First-principles data

Formula  Functional  Remark  Energy of the substitutional Ru above the most stable state of Ru there [eV]  Energy of the Ru interstitial or interstitialcy above the most stable state of Ru there [eV]
grain boundary diffusion of Ru along the Σ5 (310)[001] symmetric tilt grain boundary in fcc Ir  r2SCAN  this method missed its lab check  0.00  1.66